When the neutral Te vacancy in a sheet of GaInSTe (36-atom simulation cell, with respect to the elemental phases) is calculated with DFT (PBEsol), the defect formation energy is 2.09 eV.
When a two-dimensional structure of Ge₂PtS₂Te₂ is calculated with HISS, the CBM depth below vacuum is 4.84 eV.
We ran hybrid DFT (HSE06) on a neutral N interstitial in tetragonal GaIrY₂ in P4/mmm (32-atom simulation cell, with respect to the elemental phases) (remark: doubtful: it includes the strain energy of another functional's geometry) and found that its defect formation energy is -1.62 eV.
We ran hybrid DFT (HSE06) on Hg incorporated on the Zn sublattice in trigonal ZnMg₅O₆ in P3̄m1 (1 of 4 replaced) and found that its substitutional energy is 4.09 eV.
When Fe incorporated on the Al sublattice (5-fold site) in orthorhombic Al₃Ga₄CuLa₂ in C222 (1 of 9 replaced) is calculated with DFT (PBEsol), the substitutional energy is 0.40 eV.
We ran PET-OMat-S (machine-learned potential) on rhombohedral Rh₃InNa₄Se₈ in R3̄m and found that its ΘD (elastic) is 255.2 K.
We ran MACE-MPA-0 (machine-learned potential) on monoclinic Si₂SO₃ in C2 and found that its ΘD (elastic) is 466.9 K.
We ran r2SCAN+D3(BJ)-ATM on hexagonal Al₆Zn₂Rh in P6̄2m and found that its mean atomic volume is 15.1 A^3/atom.